Within MACE-MPA-0 (machine-learned potential), L11 NiCu is found to have an E − E(P4/mmm) of -29.29 meV per atom. Ba2ZrTiO6 [P4mm] was studied in LDA (remark: doubtful: it includes the strain energy of another functional's geometry), where its E − E(P4/mmm) equals 0.29 meV per atom. sodium bismuth sulfide [I4_1/amd] was studied in MACE-MPA-0 (machine-learned potential), where its E − E(P4/mmm) equals -72.79 meV per atom. Pb2SnTiO6 [R3m] was studied in PBE+rVV10L (remark: doubtful: it includes the strain energy of another functional's geometry), where its E − E(P4/mmm) equals -23.98 meV per atom. hafnium titanate [P2_1/c] was studied in PBEsol+U, where its E − E(P4/mmm) equals -129.6 meV per atom. Within PBE, sodium lanthanum zirconium oxide (NaLaZr2O6) [Imm2] (remark: doubtful: it includes the strain energy of another functional's geometry) is found to have an E − E(P4/mmm) of -27.04 meV per atom. lithium copper hydride (LiCuH2) [R-3m] (input structure in space group R-3m) was studied in LDA (remark: doubtful: it includes the strain energy of another functional's geometry), where its E − E(P4/mmm) equals 50.86 meV per atom. Sr2ZrTiO6 [Amm2] was studied in TPSS, where its E − E(P4/mmm) equals 0.00 meV per atom.